Calculations on ordered Hf$_{2}$Ta$_{0.5}$Nb$_{1.5}$O$_{9}$ (P1) with r²SCAN+rVV10 yield an E$_{form}$ of -3.4 eV/atom.
With r²SCAN, we obtain for galaxite (MnAl$_{2}$O$_{4}$) an E$_{form}$ of -2.9 eV/atom. In experiments on it, the formation enthalpy is -2104.6 kJ/mol, or -3.116 eV/atom (298 K).
Calculations on orthorhombic Cs₂PdI₄Cl (Amm2) with r²SCAN+rVV10 yield an E$_{form}$ of -1.1 eV/atom.
Calculations on Cd$_{2}$SeS$_{2}$I$_{2}$ (Amm2) with HSE06 yield an E$_{form}$ of -0.5 eV/atom.
With r²SCAN+rVV10, we obtain for Sn$_{2}$(BF$_{4}$)F$_{3}$ (Cc) an E$_{form}$ of -2.7 eV/atom.
Calculations on PdAs$_{2}$ (Pnnm) with r²SCAN yield an E$_{form}$ of -0.3 eV/atom.
Calculations on Os$_{3}$Sn$_{7}$ (Im-3m) with PBE yield an E$_{form}$ of 0.0 eV/atom.
With r²SCAN+U, we obtain for MnUF$_{6}$ (Fm-3m) an E$_{form}$ of -3.6 eV/atom.